formula  theory  remark  result
single Ru adatom on the Cu_0.75Pt_0.25 top layer of Cu(111)  transition-state theory on r2SCAN+rVV10  not checked against measurements; the added element's arrangement is assumed; only a scale, as the barrier is under 3 kT  per-path rate constant for hopping in the lowest-barrier direction at 400 °C 2e+11 s⁻¹
isolated Ge adatom on Mo(110)  transition-state theory on PBEsol with r2SCAN+rVV10's prefactor  the same calculation in r2SCAN+rVV10 missed its lab check on barriers  per-path rate constant for hopping in the lowest-barrier direction at 25 °C 85 s⁻¹; per-path rate constant for hopping in the lowest-barrier direction at 100 °C 11000 s⁻¹; per-path rate constant for hopping in the lowest-barrier direction at 250 °C 2.9e+06 s⁻¹; per-path rate constant for hopping in the lowest-barrier direction at 400 °C 6.3e+07 s⁻¹
a single Co adatom on Ru(0001) with Sn in a quarter of its top layer  transition-state theory on r2SCAN+rVV10 with PBEsol's prefactor  not checked against measurements; the slab's magnetism may be an artefact; the added element's arrangement is assumed  per-path rate constant for hopping in the lowest-barrier direction at 25 °C 1.4 s⁻¹; per-path rate constant for hopping in the lowest-barrier direction at 100 °C 420 s⁻¹; per-path rate constant for hopping in the lowest-barrier direction at 250 °C 280000 s⁻¹; per-path rate constant for hopping in the lowest-barrier direction at 400 °C 1e+07 s⁻¹
single Mo adatom on a 1-ML pseudomorphic Nb overlayer on Ta(110)  transition-state theory on RPBE with r2SCAN+rVV10's prefactor  not checked against measurements; the added element's arrangement is assumed  per-path rate constant for hopping in the lowest-barrier direction at 25 °C 270000 s⁻¹; per-path rate constant for hopping in the lowest-barrier direction at 100 °C 6.4e+06 s⁻¹; per-path rate constant for hopping in the lowest-barrier direction at 250 °C 2.4e+08 s⁻¹; per-path rate constant for hopping in the lowest-barrier direction at 400 °C 1.8e+09 s⁻¹
isolated Rh adatom on W(110)  transition-state theory on PBEsol with r2SCAN+rVV10's prefactor  the same calculation in r2SCAN+rVV10 missed its lab check on barriers  per-path rate constant for hopping in the lowest-barrier direction at 25 °C 0.23 s⁻¹; per-path rate constant for hopping in the lowest-barrier direction at 100 °C 87 s⁻¹; per-path rate constant for hopping in the lowest-barrier direction at 250 °C 76000 s⁻¹; per-path rate constant for hopping in the lowest-barrier direction at 400 °C 3.2e+06 s⁻¹
isolated Au adatom on Ir(111)  transition-state theory on RPBE with r2SCAN+rVV10's prefactor  the same calculation in r2SCAN+rVV10 missed its lab check on barriers  per-path rate constant for hopping in the lowest-barrier direction at 25 °C 6.2e+09 s⁻¹; per-path rate constant for hopping in the lowest-barrier direction at 100 °C 1.8e+10 s⁻¹; per-path rate constant for hopping in the lowest-barrier direction at 250 °C 6.1e+10 s⁻¹